Oxygen-site nitrogen (4-fold site) in yttrium zirconate (Y2Zr2O7) (C2/m) (1 in 21) was studied in LDA (remark: doubtful: it includes the strain energy of another functional's geometry), where its ΔE_sub equals 5.68 eV.
Indium-site lead in IGZO (InGaZnO4) (R3m) (1 in 4) was studied in r2SCAN, where its ΔE_sub equals 2.79 eV.
Cobalt-site palladium in CoAlSi (P21/m) (1 in 12) was studied in PBEsol, where its ΔE_sub equals 0.51 eV.
Magnesium-site silver in zinc-blende magnesium selenide (1 in 27) was studied in r2SCAN, where its ΔE_sub equals 3.78 eV.
Within GAM, ruthenium-site manganese in ruthenium(III) iodide (RuI3) (P63/mcm) (1 in 6) (remark: doubtful: it includes the strain energy of another functional's geometry) is found to have a ΔE_sub of -1.51 eV.
Within MACE-MPA-0 (machine-learned potential), oxygen-site sulfur in Sc3PdO (Cmcm) (1 in 6) is found to have a ΔE_sub of 2.78 eV.
Indium-site germanium in Mg2InPN4 (Pmn21) (1 in 8) was studied in HSE06, where its ΔE_sub equals 1.27 eV.
Within PBEsol, tin-site gallium in PtAu2Sn3 (R-3c) (1 in 12) is found to have a ΔE_sub of 0.09 eV.